First-principles data

LDA gives intermetallic ScPdNi₄ (F-43m) (remark: doubtful: it includes the strain energy of another functional's geometry) a ΔEf of -0.4 eV/atom.
PBEsol gives Cu₂TlAlS₃Se (P1) a lowest ω_opt(Γ) (< 0 if imaginary) of 60.85 1/cm.
r2SCAN predicts that WTiSiGe (Pmm2) has a calculated energy gap of 0.0 eV.
PET-OMAD-S+D3(BJ) (machine-learned potential) predicts that CsRb2Au3P2 (R-3m) has a lowest ω_opt(Γ) (< 0 if imaginary) of 52.04 1/cm.
LDA+SOC predicts that iron aluminum silicide (Fe₃Al₂Si) (P4/mmm) (remark: doubtful: the result may owe much to the strain of another method's geometry) has a total magnetic moment per atom of 0.2 Bohr magnetons per atom.
PBEsol predicts that ordered In₀.₈Al₀.₂N (R3m) (-1.5% uniaxial strain along [1-100]) (remark: without LO-TO splitting) has a highest phonon wavenumber at q = 0 (without LO–TO splitting) of 739 1/cm.
HSE06 gives Pt6ZnGa (Cmmm) a ΔEf of -0.4 eV/atom.
HSE06 gives rubidium potassium gold phosphide (RbKAuP) (P2₁/m) a length of lattice vector a of 6.206 Å, a lattice parameter b of 6.375 Å, a lattice parameter c of 6.396 Å, a calculated density of 4.838 g cm⁻³, an average nearest-neighbor distance ⟨dNN⟩ of 2.903 Å and a lattice angle β of the conventional cell of 107.0 deg.